Calculated properties

At the harmonic transition-state theory on RPBE//rev-vdW-DF2 level, the reaction Ta(CH3)3Cl* → Ta(CH3)3* + Cl* on Si-terminated TaSi2(10-12) (remark: the surface itself rearranges) shows a log10 of the backward rate constant in s⁻¹ (300 °C, per site at unit coverages) of 1.2.

According to harmonic transition-state theory on RPBE//rev-vdW-DF2, *AlH(CH3)2F + *RhF5 → *Rh(CH3)F5 + *AlH(CH3)F on the mixed Al/Rh-terminated RhAl(110) surface (remark: only an estimate, as no saddle converged) has a log10 of the backward rate constant in s⁻¹ (300 °C, per site at unit coverages) of 4.5.

According to harmonic transition-state theory on rev-vdW-DF2, the dissociation of adsorbed SiCl into adsorbed Cl and Si on Si-terminated tetragonal MoSi2(112) (remark: this method missed its lab check on barriers; the saddle has no imaginary mode on a rigid slab; the saddle is mainly another motion than the bond's breaking) has a log10 of the backward rate constant in s⁻¹ (300 °C, per site at unit coverages) of 4.7.

At the harmonic transition-state theory on r²SCAN+rVV10//rev-vdW-DF2 level, the reaction Al(CH3CH(CH2)CH3)(Cp)* → Al(Cp)* + CH3CH(CH2)CH3* on Al-terminated θ-CuAl2(001) (remark: the same calculation in rev-vdW-DF2 missed its lab check on barriers; the path may not begin at the reactant's pose) shows a log10 of the backward rate constant in s⁻¹ (300 °C, per site at unit coverages) of 8.3.